Simulation summary

## Ta3Cr8Ga (P3m1), point defect V_Ta[0] (next to 12 Cr, 3 Ga and 1 Ta), periodic cell with 36 atoms
DFT-PBEsol results
DOS near EF (about ±0.4 eV): 0.950 states/eV per atom